Calculated properties

formula; space group; case; theory; remark; result
hafnium dodecaboride; Fm3̄m; -; DFT-HSE06; doubtful: it includes the strain energy of another functional's geometry; ΔHf -0.19 eV per atom
Cs2Hg3I8; P1; -; DFT-HSE06; -; "computed largest energy gap near the Fermi level 2.693 eV; computed ε(lowest unoccupied) − ε(highest occupied) 2.693 eV"
CdPbO₃; R3̄; (0001) surface plane, 10.0 Å thick; DFT (LDA); -; valence band maximum below the vacuum level 6.54 eV
Hg₄TeSO₈; P2; -; mBJ; -; electron band mass 0.42 mₑ
Ti₆WIr₅; Cmmm; -; DFT-r2SCAN; -; "length of lattice vector a 4.302 Å; unit-cell edge length b 12.91 Å; lattice parameter c 6.456 Å; crystallographic density Dx 13.26 g/cc; mean NN distance 2.672 Å; separation of the closest pair of atoms 2.657 Å"
Mg₄Co; C2/c; (001) surface plane, 15.6 Å thick; HISS; -; "density of electronic states g(E) within roughly 0.2 eV on either side of the Fermi level 0.342 states/eV per atom; spin polarization around the Fermi energy 6.56 %; max. atomic spin moment ms 1.881 μ_B"
Tl₃OAt; P6₃/mmc; neutral interstitial hydrogen atom, relative to the pure elements, supercell of 30 atoms; SOGGA11; doubtful: it includes the strain energy of another functional's geometry; defect formation energy 2.19 eV
AgHg₂AlSe₄; I4̄2m; zinc atom occupying a mercury lattice site, site fraction 1/8; DFT-HSE06; doubtful: it includes the strain energy of another functional's geometry; substitution energy -1.05 eV
TaS₂H; R3m; 2D form, 1-layer-thick film; SCAN; -; valence band maximum below the vacuum level 6.90 eV
Pd₈ZnIn₂; C2/m; (110) surface plane, 3.9 Å thick; DFT-HSE06; -; density of electronic states g(E) within roughly 0.2 eV on either side of the Fermi level 0.363 states/eV per atom
Rb₂PuCl₆; P3̄m1; bismuth atom occupying a plutonium lattice site, Bi doping level: 25%; DFT-PBEsol; -; "computed largest energy gap near the Fermi level 0.300 eV; computed ε(lowest unoccupied) − ε(highest occupied) 0.000 eV"
CaZnP; C2/m; (001) surface plane, 6.3 Å thick; DFT-HSE06; -; computed minimum vertical band gap 1.910 eV
Cd₆S₅O; R3; -; DFT-PBEsol; -; cell volume per atom 22.9 Å3/atom
RbAmCO₅; P6₃/mmc; neutral carbon vacancy defect, 48 atoms/cell; DFT-r2SCAN; doubtful; "density of electronic states g(E) within roughly 0.4 eV on either side of the Fermi level 0.191 states/eV per atom; spin polarization around the Fermi energy 89.18 %"
TaIr₈; I4/mmm; (110) surface plane, 11.6 Å thick; BLYP; doubtful: it includes the strain energy of another functional's geometry; surface energy σ 2.23 J/m2
Ti₃TaC; C2/m; oxygen atom occupying a carbon lattice site, site fraction 1/6; DFT-r2SCAN; -; density of electronic states g(E) within roughly 0.4 eV on either side of the Fermi level 0.867 states/eV per atom